{"formula": "the gas-phase dissociative ionization e⁻ + Zr(MeCp)Me(OMe) → ZrMe(OMe)⁺ + MeCp + 2 e⁻", "xc": "B2GP-PLYP-D3(BJ)//ωB97X-D3(BJ)", "remark": "not checked against measurements", "thermodynamic threshold (T = 0 K) [eV]": 10.61}
{"formula": "the gas-phase dissociative electron attachment e⁻ + VO(OH) → VO + OH⁻", "xc": "ωB97M-V//ωB97X-D3(BJ)", "remark": "not checked against measurements", "thermodynamic threshold (T = 0 K) [eV]": 2.86}
{"formula": "gas-phase ion-pair formation e⁻ + GaCl3(SMe2) → GaCl2(SMe2)⁺ + Cl⁻ + e⁻", "xc": "ωB97M-V//ωB97X-D3(BJ)", "remark": "not checked against measurements", "thermodynamic threshold (T = 0 K) [eV]": 7.28}
{"formula": "dissociation of an isolated PO₂Br molecule into PO₂ and Br⁻ upon capture of a free electron", "xc": "CCSD(T)//ωB97X-D3(BJ)", "remark": "not checked against measurements", "thermodynamic threshold (T = 0 K) [eV]": -0.48}
{"formula": "gas-phase DEA reaction OsI₂ + e⁻ → OsI⁻ + I", "xc": "r2SCAN-D4//ωB97X-D3(BJ)", "remark": "not checked against measurements; includes a large, rough spin-orbit shift", "thermodynamic threshold (T = 0 K) [eV]": 1.11}
{"formula": "gas-phase ion-pair formation e⁻ + InMeBr2 → InMeBr⁺ + Br⁻ + e⁻", "xc": "r2SCAN-D4//ωB97X-D3(BJ)", "remark": "not checked against measurements", "thermodynamic threshold (T = 0 K) [eV]": 6.99}
{"formula": "ion-pair production in the gas phase (e + AlOF → AlF⁺ + O⁻ + e)", "xc": "r2SCAN-D4//ωB97X-D3(BJ)", "remark": "not checked against measurements", "thermodynamic threshold (T = 0 K) [eV]": 12.26}
{"formula": "gas-phase ion-pair formation e⁻ + MeCN → CMe⁻ + N⁺ + e⁻", "case": "parent molecule: acetonitrile", "xc": "CCSD(T)//ωB97X-D3(BJ)", "remark": "not checked against measurements", "thermodynamic threshold (T = 0 K) [eV]": 23.13}
{"formula": "the gas-phase dissociative electron attachment e⁻ + PdCp(NH2) → Pd(NH2)⁻ + Cp", "xc": "ωB97M-V//ωB97X-D3(BJ)", "remark": "not checked against measurements", "thermodynamic threshold (T = 0 K) [eV]": 1.09}
{"formula": "gas-phase ion-pair formation e⁻ + In(dmae) → In⁺ + dmae⁻ + e⁻", "case": "dmae: 2-dimethylaminoethoxo", "xc": "CCSD(T)//ωB97X-D3(BJ)", "remark": "not checked against measurements", "thermodynamic threshold (T = 0 K) [eV]": 7.87}
{"formula": "gas-phase dissociative electron attachment e⁻ + FeCpH → FeCp + H⁻", "xc": "PBE0-D3(BJ)//ωB97X-D3(BJ)", "remark": "not checked against measurements; a ground state's spin is unsure", "thermodynamic threshold (T = 0 K) [eV]": 2.43}
{"formula": "gas-phase dissociative ionization e⁻ + (CH2SiCl2)2 → C2H4Cl3Si2 (SMILES Cl[Si]1C[Si](Cl)(Cl)C1) + Cl⁺ + 2 e⁻", "case": "parent molecule: 1,1,3,3-tetrachloro-1,3-disilacyclobutane", "xc": "r2SCAN-D4//ωB97X-D3(BJ)", "remark": "not checked against measurements", "thermodynamic threshold (T = 0 K) [eV]": 17.66}
{"formula": "the gas-phase ion-pair formation e⁻ + Fe(C4H6)(CO)3 → Fe(CO)3⁻ + 1,3-C4H6⁺ + e⁻", "case": "ligand: butadiene", "xc": "B2GP-PLYP-D3(BJ)//ωB97X-D3(BJ)", "remark": "not checked against measurements; the double hybrid and the other functionals disagree; a ground state's spin is unsure; spin-contaminated", "thermodynamic threshold (T = 0 K) [eV]": 10.91}
{"formula": "gas-phase dissociative electron attachment e⁻ + SiCl2(NCMe) → SiCl2⁻ + MeCN", "case": "NCMe: acetonitrile", "xc": "ωB97M-V//ωB97X-D3(BJ)", "remark": "not checked against measurements", "thermodynamic threshold (T = 0 K) [eV]": -0.67}
{"formula": "gas-phase reaction e + CHF₂CF₂ → CHF₂CF + F⁺ + 2e", "case": "parent molecule: 1,1,2,2-tetrafluoroethyl radical", "xc": "CCSD(T)//ωB97X-D3(BJ)", "remark": "not checked against measurements", "thermodynamic threshold (T = 0 K) [eV]": 22.02}
{"formula": "gas-phase dissociative ionization e⁻ + GaH2(NHMe) → GaH(NHMe)⁺ + H + 2 e⁻", "xc": "B2GP-PLYP-D3(BJ)//ωB97X-D3(BJ)", "remark": "not checked against measurements", "thermodynamic threshold (T = 0 K) [eV]": 10.02}